{"formula": "Si0.5Ge0.5(100)-(2×1), with one H on each dimer atom", "case": "etch step (*GeH)(*Si)2SiH + H2O(g) → (*GeH)(*Si)SiH(OH) + *SiH (H2O breaking the Si-Si back bond), at the Si that starts bonded to H at 1.49, Si at 2.35, Si at 2.36 and Ge at 2.46 Å, whose 2.36 Å bond breaks, 1.22 nm² cell", "xc": "HSE06-D3(BJ)//r2SCAN+rVV10", "remark": "its k-points omit Γ, so the gap may be too wide; one random arrangement of the alloy", "theoretical Eg of the thin slab before reaction, surface states included [eV]": 2.07, "E_HOMO (slab, before reaction, vs. vacuum) [eV]": -5.27, "lowest unoccupied orbital energy of the initial slab on the absolute vacuum scale [eV]": -3.20, "theoretical gap between the highest occupied and lowest unoccupied levels of the thin slab at the TS, including surface states [eV]": 1.94, "theoretical post-reaction thin-slab bandgap (products adsorbed, surface states included) [eV]": 2.15}
{"formula": "aqueous half-reaction [Mn(NH3)4(H2O)2]³⁺ + e⁻ ⇌ [Mn(NH3)4(H2O)2]²⁺", "xc": "ωB97M-V/SMD//B3LYP-D4 with no outer waters and a literature proton hydration energy", "remark": "this method missed its lab check; the method's mean absolute error on like measurements is 0.49 V", "standard electrode potential relative to the standard hydrogen electrode (SHE) [V]": 1.33}